DFT results

1. SiO2 on Si(001) (model 4), Si atom (bonded to 4 O at 1.53 to 1.69 Å; 1.5 Å from the defect's centre; 8.0 Å into the amorphous SiO2 from the interface) at an O dangling bond (backed by one Si) (charge -1; 7.5 Å into the amorphous SiO2 from the interface) in a stack: r²SCAN ΔSCF on HSE06 geometries (remark: atoms' shifts narrowly missed their lab check; one small model of the interface; the frozen core made Si's shifts 12% too large in test molecules; includes this model's interface dipole) binding-energy shift of the Si 2p photoemission line from its mean position in the defect-free Si interior 1.06 eV